DFT results

Hg1 S1 Sn1 in Cmcm, #63, electrons
functional: r²SCAN with spin–orbit coupling
remark: The undoped crystal's own electrons and holes change the coefficient by 10 μV/K or more up to 10²⁰ per cm³ at 300 K, up to 10²¹ at 600 K and up to 10²¹ at 900 K, and the second set's often at heavier doping and lower temperature too. Those values hang on the overlap, and on giving electrons and holes the same relaxation time. r2SCAN can close a real gap. HSE06 gives these bands no gap
highest power factor over relaxation time (300 K): 2.8 ×10¹⁰ W/(m K² s)
highest power factor over relaxation time (600 K): 6.9 ×10¹⁰ W/(m K² s)
highest power factor over relaxation time (900 K): 14 ×10¹⁰ W/(m K² s)